With PBEsol, we obtain for Ag3 Au1 Pt2 (P4/mmm) (at 3 GPa) a lowest Γ-point phonon frequency excluding acoustic modes (imaginary reported as negative) of 50.40 cm-1.
With HSE06, we obtain for F3 Na3 O3 Te1 (R3) (at 3 GPa) (remark: doubtful: two programs disagree under PBEsol) a length of lattice vector c of 14.15 Å, a shortest F–neighbor distance in the first coordination shell of 2.011 Å and a maximum first-shell F–neighbour separation r$_{max}$ of 2.011 Å.
With r²SCAN, we obtain for Be1 Na1 P1 (P6$_3$/mmc) a formation energy per atom of -0.59 eV per atom.
With HSE12, we obtain for F2 Fe2 O1 S2 Sr2 (I4/mmm) a net magnetic moment μ of 0.89 Bohr magnetons per atom.
With PBEsol, we obtain for As2 Ba1 Mg2 (Fddd) an elastic Debye temperature θ$_D$ of 241.6 K.
With PBEsol+SOC, we obtain for Fe6 Si1 Zn1 (P4/mmm) a net magnetic moment μ of 1.58 Bohr magnetons per atom.
Calculations on BaPtCdSn2 (Imm2) with r²SCAN yield a ρ of 8.434 g/cm³, an average nearest-neighbor distance ⟨d$_{NN}$⟩ of 2.855 Å, an a-axis lattice constant of 4.765 Å, a unit-cell parameter b of 4.877 Å, a length of lattice vector c of 11.56 Å and an average Cd-site bond length (2 nearest neighbors) of 2.763 Å.
Calculations on Hg1 Mg3 O4 (Pmmm) with PET-OMAD-S (machine-learned potential) (remark: without LO-TO splitting) yield a top zone-centre optical mode of 567 cm-1.
Calculations on Lu3 S8 Y1 (P1) with PBE0 yield a theoretical lowest direct band-gap energy E$_{dir}$ of 3.753 eV.
With LDA, we obtain for Al1 Ca1 Zn3 (I4mm) (at 2 GPa) a theoretical electronic band gap of 0.00 eV.
Calculations on cesium lead tribromide (R-3c) (-1.5% biaxial strain in the (0001) plane) with HSE06 yield a theoretical lowest direct band-gap energy E$_{dir}$ of 2.546 eV, an E$_{strained}$ − E$_{unstrained}$ of 1.656 meV atom⁻¹ and an average in-plane stress (σ$_{xx}$ + σ$_{yy}$)/2 (tensile > 0) of -0.424 GPa.
With PBEsol, we obtain for cotunnite-type lead(II) bromide (at 6 GPa) an elastic Debye temperature θ$_D$ of 165.5 K.
With r²SCAN, we obtain for NaFeO6I (P312) a formation energy per atom of -1.02 eV per atom.
With MACE-MPA-0 (machine-learned potential), we obtain for C1 Hf2 Ru6 (Fm-3m) (remark: without LO-TO splitting) a top zone-centre optical mode of 534 cm-1.
With r2SCAN+rVV10, we obtain for Hf1 Si1 Ti1 (I4/mmm) (remark: doubtful: it includes the strain energy of another functional's geometry) a formation energy per atom of -0.77 eV per atom.
With SOGGA, we obtain for Cs1 F7 Lu1 Y1 (Amm2) a conduction-band effective mass of 0.53 mₑ.